Computed values

With PBEsol ΔSCF on r2SCAN+rVV10 geometries, we obtain for a surface Rh atom (bonded to 9 Rh, and to Cl of the adsorbate; level with the adsorbate-free surface's top heavy atom; one of 2 alike) beside reacted AlCl3 (split into AlCl2 (on Rh) and Cl (on Rh)) on clean (111) surface of rhodium (surface coverage 1.01 nm⁻²) (remark: its lab check passed, but had no case like this; other products may be lower) a Rh 3d5/2 BE (vs. EF, one-point calibration to experiment) of 306.90 eV and a ΔBE(Rh 3d5/2) vs. the substrate peak of -0.32 eV.